With r²SCAN+rVV10, we obtain for tricarbonyl(trimethylenemethane)ruthenium adsorbed on a full inhibitor layer of iodoethane (bound by EtI → C2H5* + I*; 1.7 per nm²), less one molecule per cell, on bare TiN(100) surface (1.78 nm² periodic slab model) (remark: not checked against measurements; a better pose may have been missed; its electronic state is in doubt) an E_ads of the molecule (negative = bound) of -1.16 eV.
With transition-state theory on r²SCAN+rVV10, we obtain for the reaction MoOCl4 → MoOCl3* + Cl* on bare Ru(0001) surface (A = 1.01 nm², P = 10 Pa) (remark: this method missed its lab check on sticking probabilities; a lower, reacted state exists; an upper limit; no saddle was found) a log10 γ (γ = reaction probability per collision) at 250 °C of 0.0.
With optB88-vdW//r²SCAN+rVV10, we obtain for the reaction MoCl5 → MoCl4* + Cl* at a full inhibitor layer of 1,2-ethanedithiol (bound by ethanedithiol → C2H5S2* + ½ H2; 3.4 per nm²), less one molecule per cell, on bare W(110) surface (1.48 nm² periodic slab model) (remark: not checked against measurements; other bonds change too; the inhibitors move aside, over an unknown barrier) an energy of the adsorbed products relative to the separated reactants of -5.56 eV.
With r²SCAN+rVV10, we obtain for the reaction O-H* + HfCp(OMe)3 → O-Hf(OMe)3* + CpH (HfCp(OMe)3 = (cyclopentadienyl)trimethoxohafnium) at a full inhibitor layer of aniline (bound by aniline + OH* → C6H6N* + H2O; 4.2 per nm²), less one molecule per cell, on amorphous HfO2 with 6.7 OH per nm² (1.19 nm² cell) (remark: one patch of a glass that a learned potential made) a reacting H···C separation at the transition state of 1.30 Å, a shorter forming-or-breaking Hf-O distance at the TS of 2.06 Å, a max of the two reacting Hf-O distances at the TS of 2.08 Å, a reacting O···H separation at the transition state of 1.38 Å, a TS Hf–C distance (reacting, shortest of 5) of 2.67 Å and a longest of the 5 reacting Hf–C distances at the transition state of 3.38 Å.
Calculations on the reaction MoF6 → MoF5* + F* at a full inhibitor layer of pyridine (bound by pyridine → C5H4N* + ½ H2; 4.6 per nm²) on bare Mo(110) surface (A = 1.54 nm², P = 10 Pa) with transition-state theory on rev-vdW-DF2//r²SCAN+rVV10 (remark: not checked against measurements; each molecule is taken to wait as the bound ion; from a constrained structure, not a true saddle; the adsorbed precursor is ionized, so this holds only at about one per cell; the product can fall back, so it assumes a further step that takes 1 s; the top may be a constrained point on the way into the layer; with estimated vibrations) yield a log₁₀ of the net reaction rate per surface site (s⁻¹) at 250 °C, side reactions ignored of -12.1, a log₁₀ of the net reaction rate per surface site (s⁻¹) at 400 °C, side reactions ignored of -9.6 and a log₁₀ of the net reaction rate per surface site (s⁻¹) at 550 °C, side reactions ignored of -8.3.
Calculations on the reaction Ru(EtCp)2 → C14H17Ru* + H* (by C-H scission; Ru(EtCp)2 = bis(ethylcyclopentadienyl)ruthenium) on bare Cu(100) surface (A = 1.01 nm², P = 10 Pa) with transition-state theory on r²SCAN+rVV10 (remark: this method missed its lab check on sticking probabilities) yield a log10(k_−1/s⁻¹) for the reverse step at 250 °C of 2.8 and a log10 γ (γ = reaction probability per collision) at 250 °C of -2.3.
Calculations on methoxo(methyl)bis(methylcyclopentadienyl)hafnium adsorbed on alpha-cristobalite SiO2(101) with 4.9 surface NH2 sites/nm² (1.63 nm² periodic slab model) with transition-state theory on optB88-vdW//r²SCAN+rVV10 (remark: not checked against measurements; the slab has a lower form; the surface is metastable, as it has a lower form) yield an activation energy for molecular desorption from the Arrhenius equation at 250 °C of 1.04 eV, a log10(k_des/s⁻¹) for molecular desorption at 150 °C of 6.2, a log10(k_des/s⁻¹) for molecular desorption at 250 °C of 8.6, a log10(k_des/s⁻¹) for molecular desorption at 350 °C of 10.2 and a log10(k_des/s⁻¹) for molecular desorption at 450 °C of 11.3.
Calculations on SiCl4 adsorbed on dimerized (100) face of Si0.5Ge0.5 (2×1 reconstruction, every dimer atom singly H-terminated) (1.22 nm² periodic slab model) with transition-state theory on HSE06-D3(BJ)//r²SCAN+rVV10 (remark: not checked against measurements; one random arrangement of the alloy) yield a log10(k_des/s⁻¹) for molecular desorption at 150 °C of 11.2, a log10(k_des/s⁻¹) for molecular desorption at 250 °C of 12.0, a log10(k_des/s⁻¹) for molecular desorption at 350 °C of 12.6 and a log10(k_des/s⁻¹) for molecular desorption at 450 °C of 13.0.